Crystal, Space group, Case, Functional, Remark, Result
gas-phase abstraction pathway from Hf(CH3O)4 + CH3 to Hf(CH3O)3(HCHO) + CH4, -, -, transition-state theory with Eckart tunneling on r2SCAN-D4//ωB97X-D3(BJ), not checked against measurements, log10 of the high-pressure-limit rate constant (cm³ molecule⁻¹ s⁻¹) at 100 °C -15.8; log10 of the high-pressure-limit rate constant (cm³ molecule⁻¹ s⁻¹) at 200 °C -15.2; log10 of the high-pressure-limit rate constant (cm³ molecule⁻¹ s⁻¹) at 300 °C -14.7; log10 of the high-pressure-limit rate constant (cm³ molecule⁻¹ s⁻¹) at 400 °C -14.3
interstitial fluorine at the Σ7 symmetric tilt grain boundary with (321) boundary plane and [-111] tilt axis in CsCl-type NiAl, -, Γ = 1/0.92 atoms/nm², PBEsol, not checked against measurements, "solute-induced change in the work of separation per solute atom in the Rice-Wang model, solute staying where cleavage leaves it (negative = embrittling) -0.47 eV"
α-quartz SiO2(0001) with 9.7 geminal silanols per nm², -, "reaction O-H* + InMe3 → O-InMe2* + CH4 (first ligand exchange), 1.44 nm² cell", ωB97M-V//r2SCAN+rVV10, r2SCAN+rVV10 missed its lab check on barriers, "activation energy from the adsorbed state 0.68 eV; saddle-point energy relative to the separated reactants -0.06 eV; activation energy of the reverse reaction starting from the adsorbed products 2.08 eV; maximum uphill energy along the full pathway through desorption, from any state to any later one 0.68 eV"
MoSi2, I4/mmm, "free-standing 2.04 nm diameter [100] nanowire, 78 atoms per repeat, as Mo26Si52", PBEsol on rescaled r2SCAN geometries, this method missed its lab check on elements' work functions, Φ 4.54 eV
Ga-Zn-O in the amorphous phase (Ga:Zn at. ratio 1:2), -, "O atom (bonded to 3 Zn; 3.53 Å from the defect) at an O vacancy (charge +2; the missing O was bonded to 1 Ga and 3 Zn; nearest metals Zn at 2.3 Å, Zn at 2.8 Å, Zn at 3.3 Å, Zn at 3.3 Å and Zn at 3.6 Å)", HSE06 on r2SCAN geometries, such values missed their lab check; a learned potential made the glass; includes a lasting rearrangement of the glass, ¹⁷O QCC (C_Q) 5.90 MHz
Rh(111) with no preadsorbed species, -, "band of the antisymmetric Rh-O stretch of O bonded to C and three Rh (mixed with the skeletal bend at Rh bonded to O and 9 Rh; the lower in wavenumber of 2 such; one mode per cell) at the reacting site before the step OMe* + H* → MeOH (earlier: MeOH dissociates at a bond to H), cell area 1.0 nm²", rev-vdW-DF2, not checked against measurements, per-cell infrared absorption intensity for light polarized normal to the surface 0.2 km/mol
gas-phase ligand exchange PtH2(MeCp)(CH3) + BH3 → PtH3(MeCp) + BH2CH3, -, -, r2SCAN-D4//ωB97X-D3(BJ), not checked against measurements, ΔH‡(298 K) relative to separated reactants on the singlet surface 41.0 kJ mol⁻¹
gallium arsenide, "F-43m, #216", "arsenic vacancy in the arsenic core of the Lomer dislocation, Burgers vector 1/2⟨110⟩, line along ⟨110⟩, glide plane (001), core structure: 5/7 ring, one defect per 16.0 Å of line", r2SCAN, "not checked against measurements; includes the potential of a charged line, which depends on the cell; the crystal between the cell's cores is strongly sheared", "+1/-1 charge-state transition energy at the dislocation core, referenced to the bulk valence band edge 0.29 eV"
clean GaP(110), -, "reaction PH2C(CH3)3(g) → PHC(CH3)3* + H* (dissociative adsorption; PHC(CH3)3 goes to the Ga atom and H to the P atom) at two bonded surface atoms (bare Ga and bare P), 1.25 nm² cell", rev-vdW-DF2//r2SCAN+rVV10, r2SCAN+rVV10 missed its lab check on barriers, activation energy from the adsorbed state 1.25 eV; relative energy of the TS (separated reactants = 0) 0.11 eV; energy barrier in the reverse direction 0.95 eV
gas-phase dissociative electron attachment e⁻ + Co(CO)(NO)(PMe3) → Co(CO)(NO)⁻ + PMe3, -, -, ωB97M-V//ωB97X-D3(BJ), not checked against measurements; spin-contaminated, "E_th (thermochemical, 0 K) 0.02 eV"
"indium-doped diamond (Fd-3m, 1.56% of C sites substituted, 2.8×10²¹ cm⁻³)", -, "regularly spaced neutral dopants, constrained to the pristine r2SCAN cell, no SO coupling", TASK on r2SCAN geometries, not checked against measurements; its carriers are neither clearly free nor bound; the valence band edge is ill-defined, calculated VBM-referenced mean energy of the in-gap impurity band (IB) for majority spin 0.59 eV; calculated energy of the in-gap impurity band bottom in the majority-spin channel with respect to the valence band edge 0.38 eV; calculated energy above E_v of the top of the majority-spin impurity band in the band gap 0.96 eV; in-gap impurity band filling (majority spin) 98 %; fraction of the majority-spin in-gap impurity band localized on In 23 %; weight of the majority-spin in-gap impurity band on the neighbors of In 33 %
a Ga dangling bond (backed by three N) near the interface of SiO2 on the polar faces of Al0.25Ga0.75N, -, "0.6 Å into the Al0.25Ga0.75N from interface 1, the metal face, (0001), of Al0.25Ga0.75N against SiO2, total charge 0, reaction: among the atoms of Ga-H + HCl, a step that breaks Ga-O, Ga-H and Cl-H and forms Al-Cl and H-H", HISS, one path at one site in one model; an end point may not be fully relaxed; may include a change elsewhere in the stack; the path dips below its end; not checked against measurements, "E_final − [E(isolated neutral passivated site) + E(HCl, gas)] -0.54 eV"
bare Ir(111), -, "ordered monolayer of the sulfonic acid C6H6O3S (R-SO3H → RSO3* + ½ H2, R = phenyl), 4.49 molecules per nm², 2 per cell", BEEF-vdW on rev-vdW-DF2 geometries, this kind of calculation missed its lab check; such changes were mostly too negative, work function shift relative to the uncoated surface -3.17 eV
a (101) superlattice of rutile TiO2 and SnO2, -, "1 and 3 cation planes in turn, stress-free, space group Pc, the ideal rutile cell's axes", r2SCAN+rVV10, this method missed its lab check; undoped rutile TiO2 comes out much too soft, a-axis soft-mode frequency 229 cm-1; frequency of the b-polarised soft phonon 95 cm-1; soft phonon frequency for polarization along c 402 cm-1; relative weight of the soft mode in the phonon part of the permittivity (E ∥ a) 0.25; soft-mode fraction of the ionic dielectric constant along b 0.41; c-axis soft-mode contribution normalized to the c-axis ionic dielectric constant 0.21
"post-reactive complex for MoO2Br2 + Ga(CH3)3 → MoO2(CH3)Br + Ga(CH3)2Br (ligand exchange, gas phase)", -, spin multiplicity 1, ωB97X-D3(BJ), -, Mo–Br distance (bond broken in the reaction) 2.84 angstrom; Mayer bond index of the Mo-Br bond that the reaction cleaves 0.53; Ga–C distance (bond broken in the reaction) 4.19 angstrom; Mayer bond index of the Ga-C bond that the reaction cleaves 0.00; Mo–C separation for the bond created by the reaction 2.10 angstrom; Mayer bond order of the Mo–C bond formed in the reaction 1.11
pristine (0001) facet of α-phase Al2O3, -, "C atom (bonded to 3 H and C; C-C 1.52 Å; one of 8 alike) of intact adsorbed Ta(NtBu)(NEt2)3, adsorbed at a surface density of 0.73 × 10¹⁴ per cm²", r2SCAN ΔSCF on r2SCAN+rVV10 geometries, "not checked against measurements; partly dissociated, with a bond stretched by over 18%", "core-level C 1s binding-energy shift (relative to C bonded to 3 H and C in gaseous Ta(NtBu)(NEt2)3, a mean over 8 such atoms) -0.17 eV; initial-state part of the C 1s shift (relative to C bonded to 3 H and C in gaseous Ta(NtBu)(NEt2)3, a mean over 8 such atoms) 0.56 eV; final-state (screening) part of the C 1s shift (relative to C bonded to 3 H and C in gaseous Ta(NtBu)(NEt2)3, a mean over 8 such atoms) -0.73 eV"
"initially bare diamond(100), with symmetric dimers (2×1), then modified (added F: 4.0 per nm²)", -, "recoil ejection of F from the surface, momentum imparted along the outward normal to the topmost atom, F, held to the surface by 1 F-C bond, 1.01 nm² surface cell at 0 K", HSE06 on r2SCAN geometries, the same calculation in r2SCAN missed its lab check on differences between elements' cohesive energies, energy to remove a neutral F atom to infinity without relaxation 5.05 eV
cadmium selenide, "F-43m, #216", "brittle cleavage parallel to the (111) crystallographic plane, cleaved between atomic layers 2.65 Å apart, one surface Cd-terminated and the other Se-terminated", r2SCAN, -, traction at a rigid opening displacement of 1.4 Å 7.03 GPa; traction at a rigid opening displacement of 1.9 Å 4.16 GPa; traction at a rigid opening displacement of 2.6 Å 2.10 GPa; traction at a rigid opening displacement of 3.6 Å 0.80 GPa
Hf0.5Zr0.5O2 (polar orthorhombic Pca2₁) doped with Ho on 18.8% of the cation sublattice and charge-balanced by vacancies on 4.69% of O sites, -, "unstressed, disorder represented by a single Hf13Zr13Ho6O61 quasirandom cell", PBEsol, not checked against measurements; the polar phase is strongly distorted; a more distorted form of the stress-free polar phase is lower, unit-cell parameter a 5.225 angstrom; lattice parameter b 5.118 angstrom; unit-cell parameter c 5.125 angstrom
dissociation of adsorbed AlH(CH3)2 into adsorbed Al(CH3)2 and H on Al/Ir-terminated IrAl(110) with 9.8 preadsorbed F atoms per nm², -, surface cell area 1.02 nm², harmonic transition-state theory on r2SCAN+rVV10//rev-vdW-DF2, "the same calculation in rev-vdW-DF2 missed its lab check on clean surfaces' barriers; the surface itself rearranges; an adsorbed state may be short-lived; the layer has a lower arrangement that the search missed; the saddle has no imaginary mode on a rigid slab; the layer rearranges into a higher form than its reference, and a lower one may exist; the search may have missed a lower arrangement of the layer; may include a further rebuilding of the surface", "lg(k_rev/s⁻¹) at 300 °C, site-normalised, unit coverages 9.8"
amorphous Y2Si2O7 with one added Ir atom, -, "charge q = +2, E_F − E_VBM = E_g/2, mean of the per-cell minimum-energy sites", r2SCAN, not checked against measurements; a learned potential made the glass; the glass settled further in some cells, solution energy referenced to bulk Ir 4.03 eV; solution energy referenced to the isolated Ir atom -3.07 eV
an extra In atom in amorphous W64B20N16, -, "relaxed from the largest voids, mean over sites", r2SCAN, a learned potential made the glass, net atomic charge of In at its resting site from Bader analysis 0.50 e; V_Bader(In) at the energy minimum 16.0 Å3; magnetic moment of In at rest (not at a saddle point) 0 μ_B; d_NN of In at its relaxed site 2.40 angstrom
La_Ti in the TiN(001)/m-HfO2(010)/TiN(001) stack with 7.5 excess O per nm², -, "at interface 1, in the electrode monolayer next to the oxide, with 5 N–defect and 1 O–defect bonds, 9.4×10¹³ cm⁻²", r2SCAN, one site in one model; only its sign was checked against measurements, electron injection barrier shift (positive = EWF increase) -0.02 eV
silicon (100)-(2×1) with a single chlorine on each dimer atom, -, "etch step (*Si)SiCl3 + *Si-Cl → *Si-*Si + SiCl4(g), where the two that stay were already bonded before the step (SiCl4 leaving, with a neighbour's Cl; once the site has reacted with 2 Cl2; Ge in place of one of the site's Si neighbours), 1.18 nm² surface cell", rev-vdW-DF2//r2SCAN+rVV10, not checked against measurements; includes the strain of a crowded layer; other bonds change too, surface reaction energy before product desorption -1.21 eV
beta-Si3N4, P63/m, "C on N's site next to Si on N's site, in its lowest form at each charge", r2SCAN, the pair may not be bound; not checked against measurements, "relaxation volume for q = -2, E_F at the VBM 16.1 Å3; relaxation volume in charge state -2 with the Fermi level at the conduction band minimum 11.5 Å3; dE_f/dε_∥ ((001) biaxial strain, tension positive, charge state -2, E_F = E_VBM) -327 meV/%; minimum ∂E_form/∂ε over orientations, uniaxial tension along [100] with lateral relaxation, charge state -2, Fermi level at E_v -261 meV/%; maximum strain derivative of the defect formation energy over orientations, uniaxial tension along [100], charge state -2, Fermi level at the VBM 140 meV/%"
the aqueous cleavage of the Zn-Te bond of Zn(OH)(H2O)2-TeH (a cluster model of ZnTe) by water, -, "3 further explicit waters, in pure water, hydrolysis", r2SCAN-D4/SMD//B3LYP-D4, this method missed its lab check; includes the metal's uptake of water; the metal may hold too few waters, "ΔG_RC relative to isolated reactants (T = 25 °C) -16.9 kJ mol⁻¹; relative free energy of the product complex (PC) at 25 °C, with the sum of the isolated reactants set to zero 23.7 kJ mol⁻¹"
SiH2I2* → SiHI2* + H* on the Si-terminated NiSi2(111) surface with 1.7 PF3/nm² preadsorbed, -, surface cell area 1.15 nm², harmonic transition-state theory on r2SCAN+rVV10//rev-vdW-DF2, the same calculation in rev-vdW-DF2 missed its lab check on clean surfaces' barriers; any barrier to entering the layer is left out, "log10 of the reactive sticking coefficient at 300 °C, neglecting site blocking by the layer -3.9"
In-Ga-O in the amorphous phase (In:Ga at. ratio 2:1), -, "O atom (neighbours Ga at 1.81 Å (which has 4 O), Ga at 1.91 Å (5 O), In at 2.18 Å (7 O); 3.74 Å from the defect) at an O vacancy holding one H (charge -1; as H on metal; the missing O was bonded to 1 In and 2 Ga; nearest metals In at 1.7 Å, Ga at 1.9 Å, Ga at 2.4 Å, In at 3.2 Å and Ga at 3.4 Å)", r2SCAN ΔSCF, "not checked against measurements; a learned potential made the glass; it may ionize in a larger cell; metals trap two of the electrons, and in HSE06 such forms are almost never as stable as charge +1; without the cell's charged background, about 0.2 eV higher per unit of positive charge", ΔE_B(O 1s) with respect to the pristine-film O average 0.04 eV
amorphous In-Ga-Zn oxide (In:Ga:Zn = 2:3:1), -, "Ga atom (bonded to 4 O; 2.77 Å from the defect) at interstitial H (charge -1; as a hydroxyl; nearest metals Ga at 2.4 Å, Ga at 2.5 Å, In at 2.6 Å, Ga at 2.8 Å and In at 3.2 Å)", r2SCAN, "such values missed their lab check; a learned potential made the glass; the structure isn't a minimum in HSE06; metals trap two of the electrons, and in HSE06 such forms are almost never as stable as charge +1", quadrupole interaction constant C_Q of the ⁷¹Ga nucleus 18.9 MHz; EFG asymmetry parameter η 0.43
Al(N(CH3)2)2Cp adsorbed on Al/Cu-terminated θ-CuAl2(101), -, -, detailed balance with unit sticking on rev-vdW-DF2, this method missed its lab check on binding energies; the surface itself rearranges, log10 of the desorption rate constant in s⁻¹ at 200 °C -3.5; log10 of the desorption rate constant in s⁻¹ at 300 °C 0.7; log10 of the desorption rate constant in s⁻¹ at 400 °C 3.6
hydroxylated (001) face of monoclinic-phase HfO2 bearing 7.6 bridging OH groups per square nanometer, -, "Mo atom (bonded to 2 O and 2 Cl, and to O of the surface) of intact adsorbed MoO2Cl2, adsorbed at a surface density of 0.95 × 10¹⁴ per cm²", r2SCAN ΔSCF on r2SCAN+rVV10 geometries, "not checked against measurements; less sure, as electrons probably drifted into a level that the hole pulls down; less sure for a transition metal in a compound", Mo 3d5/2 core-level shift relative to Mo bonded to 2 O and 2 Cl in gas-phase MoO2Cl2 -1.70 eV; final-state contribution to the Mo 3d5/2 core-level shift relative to Mo bonded to 2 O and 2 Cl in gas-phase MoO2Cl2 -1.74 eV
In-Zn-O in the amorphous phase (In:Zn at. ratio 5:1), -, "O atom (bonded to 4 In and 1 Zn at 2.11 to 2.47 Å), pristine, quenched model 3", HSE06 on r2SCAN geometries, such values missed their lab check; a learned potential made the glass, ¹⁷O QCC (C_Q) -2.75 MHz